First-principles data

HSE06 hybrid DFT predicts that hexagonal RbBeSb in P-6m2 has a theoretical electronic band gap of 1.35 eV.
DFT-LDA gives trigonal Y2CN2O2 in P-3m1 (+3% biaxial strain parallel to (0001)) a theoretical electronic band gap of 3.48 eV.